Computed values

As measured, LaTiO3 (phase not stated) has a saturation moment per atom of 0.0014 μB (4.2 K, weak ferromagnet). When perovskite LaTiO3 [Pnma, No. 62] is calculated with PBE, the net magnetization is 0.00 T and the magnitude of the spin polarization at the Fermi level is 0.0 %. We ran r²SCAN+U on Mn2TiRuO6 [R3] and found that its net magnetization is 0.86 T and its ferromagnetic stabilization energy relative to the lowest competing magnetic order is 24 meV per magnetic atom. When CoO [P63/mmc] is calculated with r²SCAN+U, the net magnetization is 0.00 T and the ferromagnetic stabilization energy relative to the lowest competing magnetic order is -54 meV per magnetic atom. When Co2VO4 (spinel, Fd-3m) is measured, the saturation moment per atom is 0.03 μB (4.2 K). When Co2VO4 [I41/amd, No. 141] is calculated with r²SCAN+U, the net magnetization is 0.79 T and the ferromagnetic stabilization energy relative to the lowest competing magnetic order is -26 meV per magnetic atom.